{"compound": "GaAl2Sb3", "space_group": "Cc, No. 9", "system": "Ga vacancy (VGa)", "method": "hybrid DFT (HSE06)", "remark": "further charges may be stable", "transition level above valence band (+1/-1) [eV]": 0.30, "transition level below conduction band (+1/-1) [eV]": 1.29}
{"compound": "Bi2SiO5", "space_group": "Cmc21", "system": "Al on Si's site", "method": "hybrid DFT (HSE06)", "remark": "further charges may be stable", "transition level above valence band (+1/0) [eV]": 0.05, "transition level below conduction band (+1/0) [eV]": 3.97, "transition level above valence band (0/-1) [eV]": 0.40, "transition level below conduction band (0/-1) [eV]": 3.63}
{"compound": "SiSe2", "space_group": "P2_1/c, No. 14", "system": "Se-site Br (BrSe), crystallographic site 4e, x/a = 0.28, y/b = 0.03, z/c = 0.62", "method": "hybrid DFT (HSE06)", "transition level above valence band (+1/-1) [eV]": 2.03, "transition level below conduction band (+1/-1) [eV]": 1.06}
{"compound": "ordered Hf0.25Zr0.75O2", "space_group": "I-42m, No. 121", "system": "interstitial O (O(i))", "method": "r2SCAN with HSE06 band edges", "remark": "further charges may be stable", "transition level above valence band (0/-2) [eV]": 2.23, "transition level below conduction band (0/-2) [eV]": 3.60}
{"compound": "baddeleyite-type HfO2", "system": "Hf-site La adjacent to Hf-site In (LaHf–InHf)", "method": "hybrid DFT (HSE06)", "remark": "the host may rearrange around In_Hf–La_Hf(0)", "transition level above valence band (0/-2) [eV]": 1.32, "transition level below conduction band (0/-2) [eV]": 4.37}
{"compound": "GeNb2O6", "space_group": "Cc", "system": "W on Nb's site, site 4a at 0.33 0.26 0.02", "method": "hybrid DFT (HSE06)", "remark": "further charges may be stable", "transition level above valence band (+1/0) [eV]": 2.02, "transition level below conduction band (+1/0) [eV]": 0.67}
{"compound": "chalcopyrite GaAs0.5P0.5", "system": "P on the Ga site (PGa)", "method": "hybrid DFT (HSE06)", "transition level above valence band (-1/-2) [eV]": 1.97, "transition level below conduction band (-1/-2) [eV]": 0.08}
{"compound": "diamond-cubic Ge", "space_group": "Fd-3m", "system": "Sb on Ge's site next to a vacancy of Ge", "method": "hybrid DFT (HSE06)", "transition level above valence band (0/-1) [eV]": 0.20, "transition level below conduction band (0/-1) [eV]": 0.55, "transition level above valence band (-1/-2) [eV]": 0.36, "transition level below conduction band (-1/-2) [eV]": 0.39, "transition level above valence band (-2/-3) [eV]": 0.55, "transition level below conduction band (-2/-3) [eV]": 0.20}
{"compound": "RbNaS", "space_group": "P4/nmm, No. 129", "system": "Rb vacancy (VRb)", "method": "r2SCAN+rVV10 with HSE06 band edges", "remark": "further charges may be stable", "transition level above valence band (0/-1) [eV]": 0.77, "transition level below conduction band (0/-1) [eV]": 2.70}
{"compound": "BaSiF6", "space_group": "R-3m", "system": "F vacancy", "method": "r2SCAN with HSE06 band edges", "transition level above valence band (+1/0) [eV]": 6.66, "transition level below conduction band (+1/0) [eV]": 3.50, "transition level above valence band (0/-1) [eV]": 7.47, "transition level below conduction band (0/-1) [eV]": 2.69}
{"compound": "ordered Ge0.5Si0.5S2", "space_group": "I-4, No. 82", "system": "S vacancy (VS)", "method": "hybrid DFT (HSE06)", "transition level above valence band (+2/0) [eV]": 1.09, "transition level below conduction band (+2/0) [eV]": 2.49, "transition level above valence band (0/-1) [eV]": 2.88, "transition level below conduction band (0/-1) [eV]": 0.70, "transition level above valence band (-1/-2) [eV]": 3.16, "transition level below conduction band (-1/-2) [eV]": 0.42}
{"compound": "MgCdSi2As4", "space_group": "I-4", "system": "In on Cd's site", "method": "r2SCAN with HSE06 band edges", "transition level above valence band (+1/0) [eV]": 1.86, "transition level below conduction band (+1/0) [eV]": 0.03}
{"compound": "La2MgGeO6", "space_group": "R-3, No. 148", "system": "Mg-site Al (AlMg)", "method": "hybrid DFT (HSE06)", "transition level above valence band (+1/-1) [eV]": 5.26, "transition level below conduction band (+1/-1) [eV]": 0.74}
{"compound": "ullmannite-type BiIrSe", "system": "Ir vacancy (VIr)", "method": "r2SCAN with HSE06 band edges", "remark": "further charges may be stable", "transition level above valence band (0/-1) [eV]": 0.30, "transition level below conduction band (0/-1) [eV]": 0.88, "transition level above valence band (-1/-2) [eV]": 0.45, "transition level below conduction band (-1/-2) [eV]": 0.73, "transition level above valence band (-2/-3) [eV]": 0.83, "transition level below conduction band (-2/-3) [eV]": 0.34}
{"compound": "CuInSiS4", "space_group": "I-4, No. 82", "system": "Si-site P (PSi)", "method": "hybrid DFT (HSE06)", "transition level above valence band (+1/-1) [eV]": 2.23, "transition level below conduction band (+1/-1) [eV]": 0.49}
{"compound": "rutile MgF2", "space_group": "P42/mnm", "system": "interstitial Mg", "method": "DD-RSH-CAM", "remark": "further charges may be stable", "transition level above valence band (+2/0) [eV]": 11.47, "transition level below conduction band (+2/0) [eV]": 2.76}